Simulation summary

## fluorinated m-ZrO2(-111), F areal density 18.0 × 10¹⁴ cm⁻², ligand transfer F* + AlH(CH3)2 → H* + AlF(CH3)2, which hands H to a top Zr atom (originally bonded to 5 F and 3 O), 1.33 nm² surface cell
RPBE//r2SCAN+rVV10 results
remark: r2SCAN+rVV10 missed its lab check on barriers; a higher saddle may lie on the way; a lower path may exist; the product has a lower form; the saddle may be that of another motion; the starting site has a lower form; the surface is metastable, as it has a lower form
overall barrier including desorption (largest rise from any state to a later one): 0.80 eV

## amorphous Ta2O5 surface with an OH density of 4.7 nm⁻², reaction O-Ti(OiPr)3* + H2O → O-Ti(OH)(OiPr)2* + iPrOH (co-reactant's ligand exchange; following O-H* + Ti(OiPr)4 → O-Ti(OiPr)3* + iPrOH; the grafted Ti is bonded to two O and one OH of the surface), 1.27 nm² surface cell
rev-vdW-DF2//r2SCAN+rVV10 results
remark: r2SCAN+rVV10 missed its lab check on barriers; one patch of a glass that a learned potential made; the barrier may be largely the molecule's release from another site; the path ends above the lowest product, and the step's own rise may be far lower
overall energy barrier including desorption (largest rise from any state to a later one): 1.57 eV

## outward fluorine transport at the (110)-oriented rhodium surface, 1.6 F nm⁻², initial state: lowest-energy site 2.15–4.3 Å deep, final state: lowest-energy site ≤ 2.15 Å deep
rev-vdW-DF2 results
remark: not checked against measurements
overall activation barrier E_a (not ZPE-corrected): 0.03 eV
zero-point energy (ZPE) contribution to the activation barrier: -0.03 eV
frequency factor at 300 °C: 9.3e+12 s⁻¹

## hydroxylated wurtzite ZnO(10-10), with 3.0 terminal OH, 3.0 bridging OH and 3.0 H2O per nm², etch step *Zn + *OH + HI(g) → *Zn-I + H2O(g) (HI turning OH into H2O), 1.34 nm² cell
HSE06-D3(BJ)//r2SCAN+rVV10 results
remark: not checked against measurements; no saddle was found; the barrier from the intact adsorbed state is unknown
overall energy barrier (largest increase from any state to a subsequent one, including desorption): 0.01 eV

## β-Si3N4(0001) substrate with reactive-site densities of 6.0 NH2/nm² and 6.0 NH/nm², reaction N-H* + Ni(acac)2 → N-Ni(acac)* + Hacac (first ligand exchange), 1.50 nm² surface cell
r2SCAN+rVV10 results
remark: this method missed its lab check on barriers; a spin crossing wasn't calculated; the path ends above the lowest product, and the step's own rise may be far lower
overall energy barrier including desorption (largest rise from any state to a later one): 2.33 eV

## near-surface H migration away from the bulk at stepped Ir(211), 11 H adatoms per cell (15.1 nm⁻²), the most weakly bound one resurfacing from its preferred site at most 2.15 Å deep to its preferred surface site while the rest remain adsorbed
r2SCAN+rVV10 on rescaled rev-vdW-DF2 geometries results
remark: not checked against measurements; a lower route may have been missed
overall activation barrier E_a (not ZPE-corrected): 0.00 eV

## OH-terminated amorphous InGaZnO4 (6.9 OH nm⁻²), reaction OH* + HCOOH → O2CH* + H2O (surface group's replacement), 1.16 nm² supercell
HSE06-D3(BJ)//r2SCAN+rVV10 results
remark: not checked against measurements; no saddle was found; one patch of a glass that a learned potential made; the barrier from the intact adsorbed state is unknown
overall energy barrier including desorption (largest rise from any state to a subsequent one): 0.57 eV

## outward diffusive transport of H at the mixed Si–Ti termination of Ti5Si3(0001), from the preferred subsurface site in the top 2.15 Å to the preferred adsorption site, at 2.1 H atoms per nm²
RPBE on rescaled rev-vdW-DF2 geometries results
remark: not checked against measurements
overall activation barrier E_a (not ZPE-corrected): 0.00 eV

## AlN(0001) with F:Al(top) = 3:4, ligand transfer F* + BCl3 → Cl* + BFCl2, which hands Cl to a top Al atom (originally bonded to 3 N and 3 F), 1.33 nm² surface cell
r2SCAN+rVV10 results
remark: this method missed its lab check on barriers; a higher saddle may lie on the way; a more strongly bound state lies off this path; the polar slab has an unscreened field
overall barrier including desorption (largest rise from any state to a later one): 1.83 eV

## inward C diffusion at the FM Ni(111) surface, from the most stable adsorbed state of C to its most stable absorbed state at depth ≤ 2.15 Å, at 2.1 atoms/nm²
BEEF-vdW on rescaled rev-vdW-DF2 geometries results
remark: the same calculation in rev-vdW-DF2 missed its lab check
overall activation barrier E_a (not ZPE-corrected): 0.71 eV

## Ge(111) capped by a monolayer of F, one on each topmost Ge, etch step (*Ge)GeF3 + F(g) → *Ge• + GeF4(g) (F• breaking the last Ge-Ge back bond; once the site has reacted with 2 F2), 1.25 nm² surface cell
RPBE//r2SCAN+rVV10 results
remark: r2SCAN+rVV10 missed its lab check on barriers; an adsorbed atom starts beneath the surface; its electronic state is in doubt; no saddle was found; semilocal DFT tends to lower or remove radicals' barriers
overall barrier including desorption (largest rise from any state to a later one): 0.00 eV

## otherwise hydrogen-covered, 2×1-reconstructed (001) surface of silicon, reaction GeCl3* + H* → GeCl2* + HCl(g) (elimination from an adsorbed fragment; the group's Cl leaves with the other site's H) at neighbouring atoms of two dimers in one row (Ge-GeCl3 and Ge-H), 2.36 nm² supercell
HSE06-D3(BJ)//r2SCAN+rVV10 results
remark: not checked against measurements; the path ends above the lowest product, and the step's own rise may be far lower; the path's product lies well above the lowest
overall energy barrier including desorption (largest rise from any state to a subsequent one): 2.41 eV

## outward fluorine transport at the (111)-oriented molybdenum surface, 3 F adatoms per cell (5.8 nm⁻²), the most weakly bound one resurfacing from its preferred site at most 2.15 Å deep to its preferred surface site while the rest remain adsorbed
r2SCAN+rVV10 on rescaled rev-vdW-DF2 geometries results
remark: not checked against measurements; a lower route may have been missed
overall activation barrier E_a (not ZPE-corrected): 0.36 eV

## hydroxylated α-Al2O3 (0001) with a bridging OH density of 15.3 nm⁻², reaction O-H* + O-Al(acac)2* → (O)2Al(acac)* + Hacac (later ligand exchange; following O-H* + Al(acac)3 → O-Al(acac)2* + Hacac; the grafted Al is bonded to one O and two OH of the surface), 1.37 nm² supercell
r2SCAN+rVV10 results
remark: this method missed its lab check on barriers; the path ends above the lowest product, and the step's own rise may be far lower
overall energy barrier including desorption (largest rise from any state to a subsequent one): 1.90 eV

## outward O diffusion at the C49-TiSi2(021) surface with Si termination, axes a < c < b, 1.2 O atoms/nm², from its most stable site up to 2.37 Å deep to that on the surface
r2SCAN+rVV10 on rescaled rev-vdW-DF2 geometries results
remark: not checked against measurements; the real surface would probably be partly covered by its own adatoms; metastable, as a structure with a displaced host atom lies lower; the saddle leads to a state with a displaced host atom
overall activation barrier E_a (not ZPE-corrected): 0.39 eV

## (100) surface of LiF, ligand transfer F* + Si(CH3)4 → CH3* + SiF(CH3)3, which hands CH3 to a top Li atom (originally bonded to 5 F), 1.18 nm² surface cell
r2SCAN+rVV10 results
remark: this method missed its lab check on barriers; a lower path may exist; includes a rearrangement after desorption
overall barrier including desorption (largest rise from any state to a later one): 2.96 eV